First-principles data

amorphous InGaZnO4 film surface with an areal OH density of 6.9/nm², reaction [C6H5N]H* + Ru(EtCp)2 → [C6H5N]Ru(EtCp)* + EtCpH (Ru(EtCp)2 = bis(ethylcyclopentadienyl)ruthenium) at a full inhibitor layer of aniline (bound by aniline + OH* → C6H6N* + H2O; 4.3 per nm²), 1.16 nm² surface unit cell, gas-phase pressure of 10 Pa by transition-state theory on rev-vdW-DF2//r2SCAN+rVV10 (remark: not checked against measurements; from a constrained structure, not a true saddle; its electronic state is in doubt; one patch of a glass that a learned potential made; the final products' energy is unknown; the slab has a lower form; with estimated vibrations) → log10(r_net / s⁻¹) per site at 150 °C, competing reactions neglected -66.9, log10(r_net / s⁻¹) per site at 250 °C, competing reactions neglected -54.3, log10(r_net / s⁻¹) per site at 350 °C, competing reactions neglected -45.8
clean Mo(110), reaction AlCl3 → AlCl* + Cl* + Cl* at a full inhibitor layer of aniline (bound by aniline → C6H6N* + ½ H2; 2.6 per nm²), less one molecule per cell,, 1.54 nm² surface unit cell, gas-phase pressure of 10 Pa by transition-state theory on rev-vdW-DF2//r2SCAN+rVV10 (remark: not checked against measurements; the product can fall back, so it assumes a further step that takes 1 s; with estimated vibrations) → log10(r_net / s⁻¹) per site at 150 °C, competing reactions neglected -1.8, log10(r_net / s⁻¹) per site at 250 °C, competing reactions neglected -1.5, log10(r_net / s⁻¹) per site at 350 °C, competing reactions neglected -1.2
bare Cu(111), reaction [C3H7O]* + Hf(NMe2)4 → NMe2* + [C3H7O]Hf(NMe2)3 (Hf(NMe2)4 = tetrakis(dimethylamido)hafnium) at a full inhibitor layer of isopropanol (bound by iPrOH → C3H7O* + ½ H2; 3.4 per nm²), less one molecule per cell,, 1.48 nm² cell, gas at 10 Pa by transition-state theory on rev-vdW-DF2//r2SCAN+rVV10 (remark: not checked against measurements; from a constrained structure, not a true saddle; the products lie above the transition state; the top may be a constrained point on the way into the layer; with estimated vibrations) → log10(r_net / s⁻¹) per site at 150 °C, competing reactions neglected -7.7, log10(r_net / s⁻¹) per site at 250 °C, competing reactions neglected -7.2, log10(r_net / s⁻¹) per site at 350 °C, competing reactions neglected -6.9
amorphous HfO2 with 6.7 OH per nm², reaction O-H* + Hf(NMe2)4 → O-Hf(NMe2)3* + HNMe2 (Hf(NMe2)4 = tetrakis(dimethylamido)hafnium) at a full inhibitor layer of butyl(dimethylamino)dimethylsilane (bound by SiMe2(nBu)(NMe2) + H* → SiC6H15* + C2H7N; 2.5 per nm²), 1.19 nm² cell, gas at 10 Pa by transition-state theory on HSE06-D3(BJ)//r2SCAN+rVV10 (remark: not checked against measurements; a surface atom is drawn up, over an unknown barrier; an unconfirmed saddle; one patch of a glass that a learned potential made; the separated products may be too high; with estimated vibrations) → log10(r_net / s⁻¹) per site at 150 °C, competing reactions neglected -31.6, log10(r_net / s⁻¹) per site at 250 °C, competing reactions neglected -26.6, log10(r_net / s⁻¹) per site at 350 °C, competing reactions neglected -23.2
bare Ru(0001), reaction [C5H14NSi]* + Cu(hfac)2 → hfac* + [C5H14NSi]Cu(hfac)* (Cu(hfac)2 = bis(hexafluoroacetylacetonato)copper) at a full inhibitor layer of (dimethylamino)trimethylsilane (bound by SiMe3(NMe2) → SiC5H14N* + ½ H2; 1.9 per nm²), 1.57 nm² cell, gas at 10 Pa by transition-state theory on rev-vdW-DF2//r2SCAN+rVV10 (remark: not checked against measurements; from a constrained structure, not a true saddle; the adsorbed precursor is ionized, so this holds only at about one per cell; the product can fall back, so it assumes a further step that takes 1 s; with estimated vibrations) → log10(r_net / s⁻¹) per site at 150 °C, competing reactions neglected -1.3, log10(r_net / s⁻¹) per site at 250 °C, competing reactions neglected -3.4, log10(r_net / s⁻¹) per site at 350 °C, competing reactions neglected -5.7
clean W(110), reaction SiH2(NEt2)2 → SiH(NEt2)2* + H* (SiH2(NEt2)2 = bis(diethylamino)silane) at a full inhibitor layer of aniline (bound by aniline → C6H6N* + ½ H2; 2.7 per nm²), less one molecule per cell,, 1.48 nm² surface unit cell, gas-phase pressure of 10 Pa by transition-state theory on optB88-vdW//r2SCAN+rVV10 (remark: not checked against measurements; an unconfirmed saddle; assumes that the H is carried off; with estimated vibrations) → log10(r_net / s⁻¹) per site at 150 °C, competing reactions neglected 4.3, log10(r_net / s⁻¹) per site at 250 °C, competing reactions neglected 4.2, log10(r_net / s⁻¹) per site at 350 °C, competing reactions neglected 4.2
(0001) facet of wurtzite-type ZnO bearing 5.6 bridging hydroxyl (OH) groups per square nanometer, reaction [C6H5N]H* + Ru(EtCp)2 → [C6H5N]Ru(EtCp)* + EtCpH (Ru(EtCp)2 = bis(ethylcyclopentadienyl)ruthenium) at a full inhibitor layer of aniline (bound by aniline + OH* → C6H6N* + H2O; 4.9 per nm²), less one molecule per cell,, 1.44 nm² surface unit cell, gas-phase pressure of 10 Pa by transition-state theory on r2SCAN+rVV10 (remark: not checked against measurements; from a constrained structure, not a true saddle; the final products' energy is unknown; the polar slab has an unscreened field; with estimated vibrations) → log10(r_net / s⁻¹) per site at 150 °C, competing reactions neglected -69.1, log10(r_net / s⁻¹) per site at 250 °C, competing reactions neglected -56.0, log10(r_net / s⁻¹) per site at 350 °C, competing reactions neglected -47.1
hydroxylated hexagonal La2O3(0001), with 10.0 OH per nm², reaction O-H* + Hf(NMe2)4 → O-Hf(NMe2)3* + HNMe2 (Hf(NMe2)4 = tetrakis(dimethylamido)hafnium) at a full inhibitor layer of butanethiol (bound by BuSH + OH* → C4H9S* + H2O; 5.8 per nm²), 1.20 nm² cell, gas at 10 Pa by transition-state theory on r2SCAN+rVV10 (remark: not checked against measurements; from a constrained structure, not a true saddle; the final products' energy is unknown; the slab has a lower form; the surface has many forms, and lower ones may exist; with estimated vibrations) → log10(r_net / s⁻¹) per site at 150 °C, competing reactions neglected -128.8, log10(r_net / s⁻¹) per site at 250 °C, competing reactions neglected -105.7, log10(r_net / s⁻¹) per site at 350 °C, competing reactions neglected -90.1
clean TiN (100) facet, reaction C12H28NSi* + H2 → SiMe2(nOct)(NMe2) + H* at a full inhibitor layer of (dimethylamino)dimethyl(octyl)silane (bound by SiMe2(nOct)(NMe2) → SiC12H28N* + ½ H2; 1.1 per nm²), 1.78 nm² surface unit cell, gas-phase pressure of 10 Pa by transition-state theory on r2SCAN+rVV10 (remark: this method missed its lab check on layers' densities and losses; crowded by its periodic images; the reference surface relaxed to a lower form) → log10(r_net / s⁻¹) per site at 150 °C, competing reactions neglected -10.2, log10(r_net / s⁻¹) per site at 250 °C, competing reactions neglected -6.3, log10(r_net / s⁻¹) per site at 350 °C, competing reactions neglected -3.7, log10(r_net / s⁻¹) per site at 450 °C, competing reactions neglected -2.3
non-crystalline SiO2 with an areal fluorine density of 4.1 atoms nm⁻², reaction MoOCl4 → MoOCl3* + Cl* (opening one of the surface's Si-O bonds), 1.45 nm² surface unit cell, gas-phase pressure of 10 Pa by transition-state theory on optB88-vdW//r2SCAN+rVV10 (remark: r2SCAN+rVV10 missed its lab check on sticking probabilities; a higher saddle may lie on the way; one patch of a glass that a learned potential made; the product can fall back, so it assumes a further step that takes 1 s; the product may have a lower form; the slab has a lower form; with estimated vibrations) → log10(r_net / s⁻¹) per site at 150 °C, competing reactions neglected -7.8, log10(r_net / s⁻¹) per site at 250 °C, competing reactions neglected -8.8, log10(r_net / s⁻¹) per site at 350 °C, competing reactions neglected -9.6, log10(r_net / s⁻¹) per site at 450 °C, competing reactions neglected -10.2
disordered RuO2 layer on Ru(0001), with 3.8 OH per nm² (a model of ruthenium's native oxide), carrying the product of O-H* + MoOF4 → O-MoOF3* + HF, reaction MoOF3* + H2 → MoHOF2* + HF, 1.57 nm² surface unit cell, gas-phase pressure of 10 Pa by transition-state theory on optB88-vdW//r2SCAN+rVV10 (remark: not checked against measurements; its electronic state is in doubt; one patch of a glass that a learned potential made) → log10(r_net / s⁻¹) per site at 150 °C, competing reactions neglected -15.6, log10(r_net / s⁻¹) per site at 250 °C, competing reactions neglected -12.1, log10(r_net / s⁻¹) per site at 350 °C, competing reactions neglected -9.8, log10(r_net / s⁻¹) per site at 450 °C, competing reactions neglected -8.1
Si0.5Ge0.5(100)-(2×1) slab with one H adsorbed on each atom of the surface dimers, reaction Ge-H* + PH2(tBu) → Ge-PH2* + isobutane (PH2(tBu) = (tert-butyl)phosphine), 1.22 nm² surface unit cell, gas-phase pressure of 10 Pa by transition-state theory on rev-vdW-DF2//r2SCAN+rVV10 (remark: this method missed its lab check on sticking probabilities; a lower path may exist; a structure isn't fully relaxed; one random arrangement of the alloy; with estimated vibrations) → log10(r_net / s⁻¹) per site at 150 °C, competing reactions neglected -28.1, log10(r_net / s⁻¹) per site at 250 °C, competing reactions neglected -22.7, log10(r_net / s⁻¹) per site at 350 °C, competing reactions neglected -19.1, log10(r_net / s⁻¹) per site at 450 °C, competing reactions neglected -16.4
amorphous Si3N4 with 4.3 NH2 and 4.3 NH per nm², reaction C8H18O3P* + H2O → OctPO3H2 + OH* at a full inhibitor layer of octylphosphonic acid (bound by OctPO3H2 + NH2* → PC8H18O3* + NH3; 4.3 per nm²), 1.16 nm² cell, gas at 10 Pa by transition-state theory on r2SCAN+rVV10 (remark: this method missed its lab check on layers' densities and losses; its edge-sharing tetrahedra may be unusually reactive; one patch of a glass that a learned potential made; the slab has a lower form) → log10(r_net / s⁻¹) per site at 150 °C, competing reactions neglected -13.3, log10(r_net / s⁻¹) per site at 250 °C, competing reactions neglected -8.9, log10(r_net / s⁻¹) per site at 350 °C, competing reactions neglected -6.9, log10(r_net / s⁻¹) per site at 450 °C, competing reactions neglected -5.8
clean amorphous Al2O3, reaction Ru(tmm)(CO)3 → Ru(tmm)(CO)2* + CO (Ru(tmm)(CO)3 = tricarbonyl(trimethylenemethane)ruthenium), 1.11 nm² surface unit cell, gas-phase pressure of 10 Pa by transition-state theory on r2SCAN+rVV10 (remark: this method missed its lab check on sticking probabilities; one patch of a glass that a learned potential made; the adsorbed molecule has a nearly broken bond) → log10(r_net / s⁻¹) per site at 150 °C, competing reactions neglected -2.0, log10(r_net / s⁻¹) per site at 250 °C, competing reactions neglected -0.3, log10(r_net / s⁻¹) per site at 350 °C, competing reactions neglected -0.1, log10(r_net / s⁻¹) per site at 450 °C, competing reactions neglected 0.0
amorphous MoO3 with 4.1 × 10¹⁴ OH/cm² (model of Mo native oxide), reaction O-[C6H11]* + Hf(NMe2)4 → O-Hf(NMe2)3* + [C6H11]NMe2 (Hf(NMe2)4 = tetrakis(dimethylamido)hafnium) at a full inhibitor layer of 3-hexyne (bound by hexyne + H* → C6H11*; 2.7 per nm²), 1.46 nm² surface unit cell, gas-phase pressure of 10 Pa by transition-state theory on HSE06-D3(BJ)//r2SCAN+rVV10 (remark: not checked against measurements; a higher saddle may lie on the way; a structure isn't fully relaxed; from a constrained structure, not a true saddle; its electronic state is in doubt; one patch of a glass that a learned potential made; other bonds change too; the true top may be higher; with estimated vibrations) → log10(r_net / s⁻¹) per site at 150 °C, competing reactions neglected 4.1, log10(r_net / s⁻¹) per site at 250 °C, competing reactions neglected 4.1
clean (010) surface of orthorhombic NiSi (Pnma, b < a and b < c), reaction [C4H9S]* + MoO2Cl2 → Cl* + [C4H9S]MoO2Cl at a full inhibitor layer of butanethiol (bound by BuSH → C4H9S* + H*; 4.4 per nm²), less one molecule per cell,, 1.13 nm² surface unit cell, gas-phase pressure of 10 Pa by transition-state theory on r2SCAN+rVV10 (remark: not checked against measurements; other bonds change too; the reference layer relaxed to a lower form; the slab has a lower form; with estimated vibrations) → log10(r_net / s⁻¹) per site at 250 °C, competing reactions neglected 3.9, log10(r_net / s⁻¹) per site at 400 °C, competing reactions neglected 3.4, log10(r_net / s⁻¹) per site at 550 °C, competing reactions neglected 2.7